## GaNi2Cu2Zr (Imm2, No. 44), +0.5% (001) biaxial strain
DFT-r2SCAN results
volume per atom: 13 Å^3/atom